Simulation summary

compound & symmetry & system & theory & remark & result \\
\hline
Sr2HfPt4Ge3 & C222 & - & r²SCAN & - & density of states within about 0.4 eV of the Fermi energy 0.547 states/eV per atom \\
rhombohedral Sc$_{8}$Al$_{3}$InSe$_{4}$ & R$\bar{3}$m & - & r²SCAN & - & density of states within about 0.4 eV of the Fermi energy 0.408 states/eV per atom \\
trigonal SrMnAsO$_{6}$ & P312 & neutral O-site vacancy, 27 atoms per supercell & AM05 & - & density of states within about 0.4 eV of the Fermi energy 0.119 states/eV per atom; spin polarisation in the vicinity of the Fermi level 85.23 %; net spin magnetic moment per cell 7.99 μB; maximum local spin moment 2.546 μB \\
Y6SiS5 & C2/m & Bi substituting for Y (site 1 of 2), 1 in 18 & optPBE-vdW & - & density of states within about 0.4 eV of the Fermi energy 0.352 states/eV per atom \\
tetragonal BaAg$_{3}$In & I4mm & - & SCAN+rVV10 & - & density of states within about 0.4 eV of the Fermi energy 0.450 states/eV per atom \\
BaMgInGa3 & P3m1 & - & r²SCAN & - & density of states within about 0.4 eV of the Fermi energy 0.458 states/eV per atom; energy of mixing ΔE$_{mix}$ (reference states: BaMgGa$_{4}$ and BaMgIn$_{4}$, both in space group P6/mmm) 25.81 meV atom⁻¹ \\
rocksalt indium phosphide & - & Ti dopant on an In site, 1 in every 16 substituted & r²SCAN & - & density of states within about 0.4 eV of the Fermi energy 0.398 states/eV per atom \\
tetragonal Fe$_{4}$Pt$_{3}$Pd & P4/mmm & neutral antisite Pd on the Fe sublattice, 32 atoms per supercell & r²SCAN & - & density of states within about 0.4 eV of the Fermi energy 0.615 states/eV per atom; spin polarisation in the vicinity of the Fermi level -55.17 %; net spin magnetic moment per cell 54.3 μB; maximum local spin moment 3.362 μB \\
monoclinic NiAg$_{4}$Al$_{5}$ & Pm & Si dopant on an Al site (site 1 of 5), 1 in every 20 substituted & GGA-PBEsol & - & density of states within about 0.4 eV of the Fermi energy 0.286 states/eV per atom \\
tetragonal Co$_{3}$NiSi$_{8}$ & P4/mmm & Fe dopant on a Co site (site 1 of 2), 1 in every 12 substituted & r2SCAN+rVV10 & - & density of states within about 0.4 eV of the Fermi energy 0.291 states/eV per atom \\
InGaAl2Sb4 & #111 & Sn replacing In, 1 in 6 & GGA-PBEsol & - & density of states within about 0.4 eV of the Fermi energy 0.415 states/eV per atom \\
orthorhombic Y$_{2}$RuIr$_{3}$Si$_{4}$ & C222 & - & GGA-PBEsol & - & density of states within about 0.4 eV of the Fermi energy 0.492 states/eV per atom \\
rhombohedral TaBi$_{6}$O$_{12}$ & R$\bar{3}$ & neutral Bi self-interstitial, 38 atoms per supercell & r²SCAN & - & density of states within about 0.4 eV of the Fermi energy 0.110 states/eV per atom \\
tetragonal Ba$_{3}$Sr$_{4}$ & I4/mmm & K dopant on a Sr site (next to 6 Ba and 8 Sr), 1 in every 20 substituted & vdW-DF3-opt2 & - & density of states within about 0.4 eV of the Fermi energy 1.461 states/eV per atom \\
L12 TaIr3 & Pm-3m & Mn substituting for Ta, 1 in 8 & HISS & - & density of states within about 0.4 eV of the Fermi energy 0.245 states/eV per atom; spin polarisation in the vicinity of the Fermi level 12.88 %; net spin magnetic moment per cell 4.607 μB; maximum local spin moment 4.405 μB \\
Ca3PbAg4Bi4 & Cm & - & GGA-PBEsol & - & density of states within about 0.4 eV of the Fermi energy 0.136 states/eV per atom; energy of mixing ΔE$_{mix}$ (reference states: CaAgBi and PbAgBi, both in space group P63mc) 9.499 meV atom⁻¹ \\
tetragonal FePt$_{2}$Ni & P4/mmm & - & vdW-DF2 & - & density of states within about 0.4 eV of the Fermi energy 1.046 states/eV per atom; spin polarisation in the vicinity of the Fermi level -47.02 %; maximum local spin moment 2.959 μB \\
orthorhombic NbFeP & Pnma & - & r2SCAN-L & - & density of states within about 0.4 eV of the Fermi energy 0.483 states/eV per atom \\
hexagonal CaPdNi$_{3}$B & P6/mmm & Ga dopant on a B site, 1 in every 6 substituted & r²SCAN & - & density of states within about 0.4 eV of the Fermi energy 0.554 states/eV per atom \\
B11 TiAu & P4/nmm & Fe dopant on a Ti site, 1 in every 16 substituted & vdW-DF-C09 & - & density of states within about 0.4 eV of the Fermi energy 0.684 states/eV per atom; spin polarisation in the vicinity of the Fermi level 4.96 %; net spin magnetic moment per cell 2.883 μB; maximum local spin moment 2.670 μB \\
tetragonal CaCu$_{6}$As$_{2}$ & P4/mmm & - & GGA-PBEsol & - & density of states within about 0.4 eV of the Fermi energy 0.334 states/eV per atom \\
orthorhombic ScCoSn$_{4}$ & Fmmm & - & r²SCAN & - & density of states within about 0.4 eV of the Fermi energy 0.486 states/eV per atom \\
Sc4BiSb2 & I-42d & - & r2SCAN+SOC & - & density of states within about 0.4 eV of the Fermi energy 0.961 states/eV per atom \\
trigonal Au$_{2}$Ag$_{7}$ & P$\bar{3}$1m & Ni dopant on an Au site, 16.7% Ni-doped & HSEsol & doubtful & density of states within about 0.4 eV of the Fermi energy 0.219 states/eV per atom \\